Calculated properties

| compound | space group | system | functional | remark | result | measured |
|---|---|---|---|---|---|---|
| Bi₂O₂Se (103) [I4/mmm]/Ba₂BiSbO₆ (112̄0) [R3̄] heterojunction | - | - | r2SCAN+rVV10 with HSE06 band edges | this method missed its lab check | conduction band discontinuity ΔEc (positive if higher in Bi₂O₂Se) -1.25 eV | - |
| I4/mcm Ta2B(211) on P3221 SiO2(01-11) | - | - | r2SCAN+rVV10 | - | interface dipole potential 0.46 eV | - |
| diamond cubic Si | Fd-3m | Se on Si's site | DD-RSH-CAM | further charges may be stable | (2+/+) double donor level above the valence band 0.44 eV; (2+/+) double donor level below the conduction band 0.65 eV; (+/0) donor level above the valence band 0.83 eV; (+/0) donor level below the conduction band 0.25 eV | Si (Fd-3m): defect level below the conduction band 306.63 meV (for Se, double donor, 0/+, isolated substitutional, 1s(A1) ground state, absorption or photoconductivity), defect level below the conduction band 0.31 eV (for Se, double donor, neutral charge state (0/+), isolated substitutional), defect level below the conduction band 306.7 meV, or 0.3067 eV (for Se, donor, optical ionisation energy), defect level below the conduction band 306.63 meV, or 0.30663 eV (for Se, neutral substitutional donor, ground state 1s(A1), photothermal ionisation spectroscopy) |
| FeMgTeO₆ | P312 | - | r2SCAN+U | - | u_rms of Mg along c at 298 K 0.082 angstrom; u_rms,⊥c(Mg, 298 K) 0.087 angstrom; u_rms of Fe along c at 298 K 0.077 angstrom; u_rms,⊥c(Fe, 298 K) 0.060 angstrom; u_rms of Te along c at 298 K 0.070 angstrom; u_rms,⊥c(Te, 298 K) 0.056 angstrom | - |
| rock-salt LiI | - | - | r2SCAN+rVV10 | - | highest phonon frequency as q → 0 including the nonanalytic term 287 1/cm; ωLO(q → 0) 287 1/cm | - |
| TiFe12 | I4/mmm | - | r2SCAN + spin-orbit coupling | - | orbital moment μL of Ti for spins parallel to the c axis -0.021 Bohr magnetons; orbital magnetic moment of titanium with spins along the a axis -0.026 Bohr magnetons | - |
| In₃BiS₆ | P2₁/m | p-type transport | r2SCAN + spin-orbit coupling | - | absolute Seebeck coefficient S(T = 300 K) at doping level N = 1e+21 cm⁻³ 49 μV K⁻¹ | - |
| V2MoPd9 | P4/mmm | - | r2SCAN + spin-orbit coupling | - | orbital moment μL of V for spins parallel to the c axis 0.003 Bohr magnetons; orbital moment μL of Mo for spins parallel to the c axis -0.029 Bohr magnetons; orbital magnetic moment of vanadium with spins along the a axis -0.004 Bohr magnetons; orbital magnetic moment of molybdenum with spins along the a axis -0.023 Bohr magnetons | - |
| CrAgO₄ | C2/m | - | r2SCAN+rVV10 shifted to the HSE06 gap | - | direct absorption coefficient at 589 nm 33 per μm | - |
| BiMgVO5 | P21/c | V on Mg's site, in the growth that favours it most | r2SCAN with HSE06 band edges | further charges may be stable | defect formation energy ΔHD,q (q = +3, EF = EV) -5.85 eV; defect formation energy ΔHD,q (q = +2, EF = EV) -4.55 eV; defect formation energy ΔHD,q (q = +1, EF = EV) -2.52 eV; defect formation energy ΔHD,q (q = 0, EF = EV) 0.68 eV | - |
| In₂ZnCa₈ | C2/m | - | r2SCAN meta-GGA | - | electric field gradient Vzz at Zn 0.73 ×10²¹ V/m²; electric field gradient asymmetry η at the zinc nucleus 0.92; Zn NQCC (absolute value) 2.14 MHz; max. NQR freq. (Zn) 0.573 MHz; electric field gradient asymmetry η at the indium nucleus 0.51 | - |
| HgRb₂Cs₂Sb₂ | R3̄m | - | r2SCAN+rVV10 | - | electric field gradient Vzz at Hg -66.7 ×10²¹ V/m²; electric field gradient asymmetry η at the mercury nucleus 0.00; Hg NQCC (absolute value) 624 MHz; max. NQR freq. (Hg) 312 MHz | - |
| In₄PtRhSr₂ | Amm2 | - | r2SCAN meta-GGA | - | electric field gradient asymmetry η at the rhodium nucleus 0.03; electric field gradient Vzz at Pt 19.4 ×10²¹ V/m²; electric field gradient asymmetry η at the platinum nucleus 0.28 | - |
| Ag3In on GaN(000-1) | - | - | r2SCAN with HSE06 band edges | this method failed its lab check | n-SBH 1.61 eV; p-SBH 1.54 eV | - |
| AuV₆Sb | Pm3̄ | 197Au Mössbauer effect | r2SCAN meta-GGA | - | Mössbauer quadrupole splitting of gold 0.43 mm/s; electric field gradient Vzz at Au 4.06 ×10²¹ V/m²; electric field gradient asymmetry η at the gold nucleus 0.00 | - |
| Ni₂NbZrGe₄ | P4mm | - | r2SCAN + spin-orbit coupling | - | magnetic anisotropy constant K 0.092 MJ/m³; MAE 0.036 meV per magnetic atom | - |
| Ga₂Ag₂Te₃S | C2 | - | r2SCAN+rVV10 | - | single-axis rms displacement u_rms (Ag, 298 K) 0.175 angstrom; single-axis rms displacement u_rms (Ga, 298 K) 0.119 angstrom; single-axis rms displacement u_rms (Te, 298 K) 0.123 angstrom; single-axis rms displacement u_rms (S, 298 K) 0.122 angstrom | - |
| rock-salt PbSe | - | Pb antisite on the Se site | HSE06 hybrid DFT | further charges may be stable | (4+/0) transition level above the valence band 0.36 eV; (4+/0) transition level below the conduction band 0.36 eV; (0/2−) transition level above the valence band 0.43 eV; (0/2−) transition level below the conduction band 0.29 eV | - |
| Tb₃WO₉B | P6₃ | W antisite on the Tb site | r2SCAN with HSE06 band edges | - | ZPL for capture of a valence-band hole (initial charge state +2) 2.94 eV; reorganisation energy λ for hole capture by a centre of charge +2 1.12 eV; average phonon energy for hole capture in charge state +2 70 meV; lower limit of the Huang-Rhys parameter for hole capture at q = +2 15.9; classical NMP hole-capture barrier (initial charge state +2) 0.74 eV; peak emission energy Eem for hole capture at charge +2 (if radiative) 1.82 eV | - |
| AgPSe3 | C2/m | holes | HSE06 + spin-orbit coupling | - | absolute Seebeck coefficient S(T = 900 K) at doping level N = 1e+18 cm⁻³ 761 μV K⁻¹; absolute Seebeck coefficient S(T = 900 K) at doping level N = 1e+19 cm⁻³ 565 μV K⁻¹; absolute Seebeck coefficient S(T = 900 K) at doping level N = 1e+20 cm⁻³ 367 μV K⁻¹; absolute Seebeck coefficient S(T = 900 K) at doping level N = 1e+21 cm⁻³ 176 μV K⁻¹ | - |
| Al₂Ir₂CoMnV₂ | P4̄m2 | - | r2SCAN meta-GGA | - | universal anisotropy factor AU 1.6 | - |
| IrNi₃Zr₄ | Pmm2 | - | r2SCAN meta-GGA | - | electric field gradient Vzz at Ir 25.9 ×10²¹ V/m²; electric field gradient asymmetry η at the iridium nucleus 0.63; Ir NQCC (absolute value) 510 MHz; max. NQR freq. (Ir) 272 MHz | - |
| body-centered cubic Li | - | - | vdW-DF-cx | - | shear modulus (isotropic average) 4.46 GPa; isotropic Young's modulus 12.0 GPa | shear modulus 4.24 GPa (bcc, 298 K), Young's modulus 11.8 GPa |
| Al₂Ca₂O₅ | Fmmm | Ca self-interstitial, in the growth that favours it most | r2SCAN with HSE06 band edges | further charges may be stable | formation energy for EF in the middle of the band gap 0.61 eV | - |
| SrSi₇P₁₀ | P1 | - | r2SCAN meta-GGA | - | u_rms(Sr) along a at 298 K 0.173 angstrom; Sr rms displacement from equilibrium along b, ⟨u_b²⟩^(1/2), at 298 K 0.157 angstrom; u_rms of Sr along c at 298 K 0.183 angstrom; u_rms(Si) along a at 298 K 0.082 angstrom; Si rms displacement from equilibrium along b, ⟨u_b²⟩^(1/2), at 298 K 0.083 angstrom; u_rms of Si along c at 298 K 0.083 angstrom | - |
| V₂CaO₆ | C2/c | at 300 K | r2SCAN meta-GGA | - | lattice thermal conductivity along the a axis within a single 100 nm grain 2.1 W m⁻¹ K⁻¹; lattice thermal conductivity along the b axis within a single 100 nm grain 1.6 W m⁻¹ K⁻¹; intragrain lattice thermal conductivity along c for a grain size of 100 nm 4.1 W m⁻¹ K⁻¹ | - |
| P63/mmc MnAs(10-10) on Pnma FeB(001) | - | - | r2SCAN+rVV10 | - | ideal work of separation (W_sep) 1.85 J m⁻²; d_min (film–substrate) 2.02 angstrom; contact potential Vc 0.23 eV | - |
| AgI | F4̄3m | on the r2SCAN+rVV10 structure | r2SCAN+rVV10 with independent particles and G0W0's gap, at 589 nm | - | refractive index 2.16; birefringence δ 0.000 | refractive index 2.22 (sphalerite, at 589 nm); AgI (iodyrite, P63mc): size of the birefringence 0.01 (single crystal, at 589 nm) |
| KIrF6 | R-3 | - | r2SCAN meta-GGA | - | electric field gradient Vzz at Ir 46.4 ×10²¹ V/m²; electric field gradient asymmetry η at the iridium nucleus 0.21 | - |
| TcCs₂I₅Cl | I4mm | - | r2SCAN + spin-orbit coupling | - | magnetic anisotropy constant K 0.93 MJ/m³; MAE 2.1 meV per magnetic atom | - |
| IrLa₃ | Pnma | 193Ir Mössbauer effect | r2SCAN meta-GGA | - | Mössbauer quadrupole splitting of iridium 4.11 mm/s; electric field gradient Vzz at Ir 26.6 ×10²¹ V/m²; electric field gradient asymmetry η at the iridium nucleus 0.10 | - |
| Ni₉Mg₂Y | R3̄m | neutral Mg-site vacancy, Mg-rich | r2SCAN meta-GGA | ends as Ni on Mg's site, 4.4 Å from a vacancy of Ni | formation enthalpy 2.39 eV | - |